## CH₂C(O)O(ads) on Rh(211)
rev-vdW-DF2 results
minimum bond length from adsorbed-species carbon to surface rhodium: 2.16 angstrom
minimum bond length from adsorbed-species oxygen to surface rhodium: 2.06 angstrom
adsorbate C–H bond length: 1.10 angstrom
carbon–carbon bond length in the adsorbate: 1.47 angstrom
adsorbate C–O bond length: 1.29 angstrom